Simulation summary

Q: What does HSE06 give for Heusler AlCo₂Zr(110) surface (4.2 Å thick film)?
A: The calculated bandgap is 0.0 eV.

Task: estimate the HISS+SOC result for CdSnTe₄Zn₂ [I4̄].
Answer: calculated bandgap 1.1 eV

Q: What does PBEsol give for a thin (112̄0)-oriented layer of In₄NP₃ (around 10 angstroms thick, outermost phosphorus swapped out for antimony)?
A: The calculated bandgap is 0.6 eV.

Task: estimate the HSE06 result for AuNi₂Sn₄ [R3̄m].
Answer: calculated bandgap 0.0 eV

Task: estimate the PBEsol+DMFT result for Co₃Cr(111) surface [Pm3̄m] (4.0 Å thick film).
Answer: calculated bandgap 0.0 eV

Q: What does HISS give for CrMoN₄V₂(112̄0) surface [P3m1] (6.8 Å thick film)?
A: The calculated bandgap is 0.0 eV.

Q: What does r2SCAN give for Au₂HfZr₃(110) surface [P4mm] (4.6 Å thick film)?
A: The calculated bandgap is 0.0 eV.

Q: What does DD-r2SCANH give for HgSb2Se2Cl2 [C2/m]?
A: The calculated bandgap is 1.1 eV.

Task: estimate the HSE06 result for the (100) surface of NbFeNiGa [I-4m2] (7.7 Å film).
Answer: calculated bandgap 0.0 eV

Task: estimate the optB88-vdW result for a (0001) film of Fe2Co3 (about 8 Å thick ({111} on the underlying cubic axes), with Pd for the outermost Co).
Answer: calculated bandgap 0.0 eV

Task: estimate the GW (G₀W₀@r2SCAN) result for Cu₄La₄OS₇ [R3m].
Answer: calculated bandgap 2.4 eV

Task: estimate the r2SCAN result for the (10-10) surface of MgLaAu2Zn2 [P-3m1] (11.6 Å film).
Answer: calculated bandgap 0.0 eV